First-principles data

Formula & Symmetry & Case & Functional & Remark & Result \\
\hline
α-quartz silica & P3221 & S–Sn complex (S_O–Sn_Si), in its lowest form at each charge & DD-r²SCAN & the supercell may bias an open shell's anisotropy; not checked against measurements & algebraically smallest eigenvalue of Pij, the elastic dipole tensor, in the +1 charge state with EF at the valence-band edge (positive if the crystal expands) -0.3 eV; middle principal elastic dipole moment at charge +1, Fermi level at VBM (sign convention: positive expands the crystal) 4.9 eV; largest eigenvalue of the defect force-dipole tensor at charge +1, with the Fermi level at the valence band edge (positive when the defect expands the lattice) 11.0 eV \\
β-gallium oxide & C2/m & Li–Sn complex (Li_Ga–Sn_Ga), in its lowest form at each charge & r²SCAN & the supercell may bias an open shell's anisotropy; not checked against measurements & algebraically smallest eigenvalue of Pij, the elastic dipole tensor, in the +1 charge state with EF at the valence-band edge (positive if the crystal expands) 4.7 eV; middle principal elastic dipole moment at charge +1, Fermi level at VBM (sign convention: positive expands the crystal) 9.1 eV; largest eigenvalue of the defect force-dipole tensor at charge +1, with the Fermi level at the valence band edge (positive when the defect expands the lattice) 11.8 eV \\
alpha-germanium & - & P–Sb complex (P_Ge–Sb_Ge), in its lowest form at each charge & DD-r²SCAN & - & algebraically smallest eigenvalue of Pij, the elastic dipole tensor, in the 0 charge state (positive if the crystal expands) 1.4 eV; P2 (q = 0), elastic dipole tensor eigenvalue with P1 ≤ P2 ≤ P3 (positive for expansion) 1.4 eV; largest principal value of the elastic dipole tensor in charge state 0 (positive for lattice expansion) 10.1 eV \\
monoclinic ZrO2 & P21/c & La on Zr's site next to Ta on Zr's site, in its lowest form at each charge & HSE & not checked against measurements & algebraically smallest eigenvalue of Pij, the elastic dipole tensor, in the 0 charge state (positive if the crystal expands) 8.0 eV; P2 (q = 0), elastic dipole tensor eigenvalue with P1 ≤ P2 ≤ P3 (positive for expansion) 13.8 eV; largest principal value of the elastic dipole tensor in charge state 0 (positive for lattice expansion) 17.1 eV \\
corundum (alumina) & - & Cl–Si complex (Cl_O–Si_Al), in its lowest form at each charge & HSE & not checked against measurements & algebraically smallest eigenvalue of Pij, the elastic dipole tensor, in the 0 charge state (positive if the crystal expands) 22.5 eV; P2 (q = 0), elastic dipole tensor eigenvalue with P1 ≤ P2 ≤ P3 (positive for expansion) 30.1 eV; largest principal value of the elastic dipole tensor in charge state 0 (positive for lattice expansion) 39.4 eV \\
diamond (carbon) & - & B–C complex (B_C–C_i), in its lowest form at each charge & DD-r²SCAN & the spin is unsure & algebraically smallest eigenvalue of Pij, the elastic dipole tensor, in the -1 charge state with EF at the valence-band edge (positive if the crystal expands) 21.2 eV; middle principal elastic dipole moment at charge -1, Fermi level at VBM (sign convention: positive expands the crystal) 21.9 eV; largest eigenvalue of the defect force-dipole tensor at charge -1, with the Fermi level at the valence band edge (positive when the defect expands the lattice) 67.2 eV \\
m-hafnium oxide & - & Zr–Cu complex (Zr_Hf–Cu_i), in its lowest form at each charge & DD-r²SCAN & the supercell may bias an open shell's anisotropy; not checked against measurements & algebraically smallest eigenvalue of Pij, the elastic dipole tensor, in the +2 charge state with EF at the valence-band edge (positive if the crystal expands) 1.7 eV; middle principal elastic dipole moment at charge +2, Fermi level at VBM (sign convention: positive expands the crystal) 10.5 eV; largest eigenvalue of the defect force-dipole tensor at charge +2, with the Fermi level at the valence band edge (positive when the defect expands the lattice) 14.9 eV \\